Simulation summary

hybrid DFT (HSE06) gives the vacancy–H complex (V_Hf–H_i) in hafnon (hafnium silicate) (charge 0, spin 1/2, about C1 symmetry, nucleus: Si with 4 O at 1.60 to 1.70 Å, 1.7 Å from the atom with the most spin) (remark: this charge is never the stable one) a net unpaired spin inside the atomic Voronoi polyhedron of -0.005 electrons, a spin-up minus spin-down s occupation in the atom's PAW sphere of -0.004 electrons, a p contribution to the site's PAW-sphere spin magnetisation of -0.009 electrons and a Nd↑ − Nd↓ in the atom's PAW sphere of 0.002 electrons. r2SCAN+rVV10 predicts that a T-phase (P42/nmc) ZrO2 (110) film with 5 layers of metal ions and vacuum on both sides (indices in the a, b, c = 3.6, 3.6, 5.2 Å setting, adsorbate-free, no symmetry breaking allowed) (remark: not checked against measurements; keeps its phase only while its symmetry is held) has an average bond length in cation layer 1 from the surface (averaged over both surfaces) of 2.090 Å, an average bond length in cation layer 2 from the surface (averaged over both surfaces) of 2.155 Å and an average bond length in cation layer 3 from the surface (averaged over both surfaces) of 2.144 Å. scalar-relativistic PBE0 gives an isolated pair of neutral P and Mo atoms (lowest electronic state found, head-on collision, by centre-of-mass energy) (remark: not checked against measurements) a distance of closest approach at 1000 eV of 0.529 Å and a distance of closest approach at 3000 eV of 0.358 Å. r2SCAN-D4//ωB97X-D3(BJ) predicts that gaseous Co(NO) (name: nitrosylcobalt) (remark: the triplet is spin-contaminated, so the true gap may differ much; a ground state's spin is unsure; lacks the spin-orbit correction) has a ΔE_elec(triplet − singlet) of -0.15 eV. DFT (r2SCAN) predicts that Si on Ga's site at the perfect basal screw dislocation in GaN (P63mc) (Burgers vector 1/3⟨11-20⟩, line along ⟨11-20⟩, core structure: shuffle set, in the middle of a six-membered ring, one defect per 12.7 Å of line) has a nearest-neighbour distance of Si in the bulk, charge state +1 of 1.78 Å and a Löwdin charge of Si in the bulk, charge state +1 of 1.46 e. PBEsol on HSE06 geometries predicts that the F–Li complex (F_O–Li_Zn) in IGZO (InGaZnO4) (P2/m) (Ga and Zn ordered in rows, charge +1, spin 1/2, on the O site with 3 In and 1 Zn at a mean 2.12 Å, about Cs symmetry, nucleus: In with 6 O at 2.14 to 2.24 Å, 4.58 Å from the atom with the most spin, mean of 2 alike) (remark: the isotropic part lacks core polarization) has an indium-115 isotropic HFC constant of -19.9 MHz and an anisotropic ¹¹⁵In hyperfine interaction constant b (A∥ = a + 2b) of 0.45 MHz. r2SCAN+rVV10 gives the etch step (*O)2SiF2 + CF3(g) → (*O)SiF2(CF3) + *O• (CF3• breaking the Si-O back bond, from the Si side) on a-SiO2 with 4.1 F atoms/nm² (site with one Si having initial d(Si–F) = 1.56, 1.58 Å and d(Si–O) = 1.60, 1.61 Å, breaking the 1.61 Å bond, cell area 1.45 nm²) (remark: one patch of a glass that a learned potential made; one site of one small amorphous model; the surface is metastable, as it has a lower form; so low a frequency is only rough) a lower bound on the magnitude of the TS imaginary frequency of 122 cm-1. RPBE + dilute-defect thermodynamics predicts that an Al monovacancy in Al3Hf (I4/mmm) (D022, mult. 4, site sym. -4m2) (remark: the same calculation in r2SCAN missed its lab check on diffusion in compounds) has an effective formation energy at 300 °C in the stoichiometric crystal of 2.38 eV, an effective defect formation energy E_f,eff from the local Arrhenius slope of concentration at 300 °C, off-stoichiometric with 0.2 at.% excess Al of 2.87 eV and an effective defect formation energy E_f,eff from the local Arrhenius slope of concentration at 300 °C, off-stoichiometric with 0.2 at.% excess Hf of 2.14 eV.